{"formula": "solid La(C5HMe4)3 (C5HMe4 has SMILES Cc1c(C)c(C)[cH-]c1C)", "case": "molecular solid, R-3, 2 f.u. per primitive cell, assumed isostructural with the cerium analogue", "xc": "rev-vdW-DF2", "volumetric mass density [g/cm3]": 1.442, "lattice constant a [Å]": 15.625, "lattice constant c [Å]": 16.417, "lowest optical phonon frequency ω_opt(Γ) [cm^-1]": 30}
{"formula": "amorphous Ga-Zn oxide (Ga:Zn = 1:2)", "case": "O atom (of a hydroxyl; neighbours Zn at 2.00 Å (which has 4 O), Zn at 2.05 Å (4 O), Zn at 2.34 Å (5 O); H at 0.981 Å; 0.98 Å from the defect) at interstitial H (charge +1; as a hydroxyl; nearest metals Zn at 2.3 Å, Zn at 2.4 Å, Ga at 2.6 Å, Zn at 2.7 Å and Zn at 3.1 Å)", "xc": "HSE06 on r2SCAN geometries", "remark": "such values missed their lab check; a learned potential made the glass; includes a lasting rearrangement of the glass", "C_Q(¹⁷O) [MHz]": -4.85, "η (EFG)": 0.10}